DFT results

According to AM05, SrN6 (Fddd, #70) (at 7.5 gigapascals) (remark: without LO-TO splitting) has a highest zone-center phonon of 2200 cm-1.
According to PBEsol, MoTaN (P4/nmm, #129) (remark: without LO-TO splitting) has a highest zone-center phonon of 602 cm-1.